Computed values

NiAgIr6 in P4/mmm by GGA-PBEsol => wavenumber of the lowest-lying optical phonon at the Brillouin zone centre (negative if imaginary) 84.15 cm-1
Hf2Sn in I4/mmm by GGA-PBEsol => wavenumber of the lowest-lying optical phonon at the Brillouin zone centre (negative if imaginary) 145.8 cm-1
MgPt2 in Fd-3m by EAM (force field) => wavenumber of the lowest-lying optical phonon at the Brillouin zone centre (negative if imaginary) 63.42 cm-1
XeC2O4F2 in C2/m, at 1.5 GPa by rVV10 (remark: doubtful) => wavenumber of the lowest-lying optical phonon at the Brillouin zone centre (negative if imaginary) 66.41 cm-1
InAl4Sb2As3 in I-4m2 by SevenNet-0 (machine-learned potential) => wavenumber of the lowest-lying optical phonon at the Brillouin zone centre (negative if imaginary) 47.29 cm-1
CuTa3Nb2Ru6 in P4mm by GGA-PBEsol => wavenumber of the lowest-lying optical phonon at the Brillouin zone centre (negative if imaginary) 40.41 cm-1
Sr2PtAuGa12 in I4/mmm by GGA-PBEsol => wavenumber of the lowest-lying optical phonon at the Brillouin zone centre (negative if imaginary) 55.66 cm-1
ordered Sr0.2Ba0.8O in C2/m by rigid-ion Morse (force field) => wavenumber of the lowest-lying optical phonon at the Brillouin zone centre (negative if imaginary) 66.09 cm-1